| Compound | Symmetry | Case | Method | Remark | Result |
|---|---|---|---|---|---|
| GaAl7N8 | Cm, no. 8 | Mg substituting for Ga (Mg(Ga)), an ordered alloy | r²SCAN with HSE06 band edges | a further charge may be stable; this method missed its lab check | maximum stable charge state, q_max 0.00 e; lowest stable net charge -1 e |
| low quartz (SiO2) | - | Ce substituting for Si (Ce(Si)) | r²SCAN with HSE06 band edges | a charge may not be stable; the carriers may be the host's own; not checked against measurements | maximum stable charge state, q_max 2 e |
| rutile TiO2 | P42/mnm | As on Ti's site | HSE | this method missed its lab check | maximum stable charge state, q_max 1 e; lowest stable net charge -1 e |
| GaN | - | Hg substituting for Ga (Hg(Ga)) | DD-RSH-CAM | a charge may not be stable; this method missed its lab check | maximum stable charge state, q_max 1 e; lowest stable net charge -1 e |
| zinc blende GeSi | - | Au substituting for Ge (Au(Ge)) | HSE | - | maximum stable charge state, q_max 1 e |
| α-SnO | P4/nmm | Li on Sn's site | DD-RSH-CAM | this method missed its lab check | maximum stable charge state, q_max 0.00 e; lowest stable net charge -1 e |
| substitutional defect (CN)_Te in an unsupported 2H-MoTe2 monolayer | - | - | HSE | - | highest thermodynamically stable charge state 1 e; lower end of the range of stable charges -1 e |
| HfZrO4 | Cmmm, no. 65 | interstitial H atom (H(i)) | HSE | a lower state may be missing; the carriers may be the host's own; a further charge may be stable | maximum stable charge state, q_max 1 e |
| ZnInGaO4 | R3m, no. 160 | S substituting for O (S(O)), on the 3a site with 1 Ga + 3 Zn neighbours at a mean 1.98 Å | r²SCAN with HSE06 band edges | a further charge may be stable | maximum stable charge state, q_max 6 e; lowest stable net charge 0.00 e |
| GaP | - | interstitial Cl atom (Cl(i)) | r²SCAN with HSE06 band edges | a lower state may be missing | maximum stable charge state, q_max 1 e; lowest stable net charge -1 e |
| rhombohedral Sb2Te3 | R-3m | vanadium (V, which isn't a vacancy) on Sb's site | HSE | a further charge may be stable; this method missed its lab check | maximum stable charge state, q_max 0.00 e; lowest stable net charge -1 e |
| 3R-MoS2 | R3m | As on S's site, on the 3a site with 3 Mo neighbours at a mean 2.40 Å | DD-RSH-CAM | this method missed its lab check | maximum stable charge state, q_max 0.00 e; lowest stable net charge -1 e |
| monoclinic HfO2 | P21/c, no. 14 | interstitial Mg atom (Mg(i)) | r²SCAN with HSE06 band edges | the carriers may be the host's own; a lower state may be missing; a further charge may be stable | maximum stable charge state, q_max 2 e; lowest stable net charge 1 e |
| ferroelectric LiTaO3 | R3c | interstitial C | r²SCAN with HSE06 band edges | a lower state may be missing | maximum stable charge state, q_max 4 e; lowest stable net charge -2 e |
| YAG (Y3Al5O12) | Ia-3d | P on Y's site | HSE | a further charge may be stable | maximum stable charge state, q_max 2 e; lowest stable net charge 0.00 e |
| InAl7N8 | Cm, no. 8 | Bi substituting for In (Bi(In)), an ordered alloy | HSE | - | maximum stable charge state, q_max 2 e; lowest stable net charge 0.00 e |
| bixbyite In2O3 | Ia-3 | As on In's site, on the 8a site with 6 O neighbours at a mean 2.18 Å | r²SCAN with HSE06 band edges | a lower state may be missing; a further charge may be stable | maximum stable charge state, q_max 2 e; lowest stable net charge 1 e |
| Si | - | substitutional In dopant (In(Si)) | DD-RSH-CAM | a further charge may be stable; this method missed its lab check | maximum stable charge state, q_max 0.00 e; lowest stable net charge -1 e |
| 2H-WSe2 | - | Sn substituting for W (Sn(W)) | DD-RSH-CAM | a charge may not be stable | maximum stable charge state, q_max 1 e |
| alpha-quartz GeO2 | - | Y substituting for Ge (Y(Ge)) | DD-RSH-CAM | this method missed its lab check | maximum stable charge state, q_max 3 e; lowest stable net charge -1 e |
| zinc blende BP | - | interstitial Co atom (Co(i)) | HSE | a lower state may be missing; this method missed its lab check | maximum stable charge state, q_max 1 e |
| cubic SrTiO3 | Pm-3m | La on Sr's site | r²SCAN with HSE06 band edges | a further charge may be stable; this method missed its lab check | maximum stable charge state, q_max 1 e; lowest stable net charge 0.00 e |
| monoclinic ZrO2 | - | P substituting for O (P(O)), on the 4e site with 3 Zr + 1 O neighbours at a mean 2.21 Å | DD-RSH-CAM | a further charge may be stable; this method missed its lab check | maximum stable charge state, q_max 5 e; lowest stable net charge -1 e |
| InAs | - | Fe substituting for In (Fe(In)) | HSE | this method missed its lab check | maximum stable charge state, q_max 0.00 e; lowest stable net charge -1 e |